[vdW-DF2] Pt(111) with adsorbed TaCl5 and no other surface species or termination layer, adsorbed without dissociation, 0.94/nm²: shortest adsorbate–surface Ta–Pt distance = 2.63 Å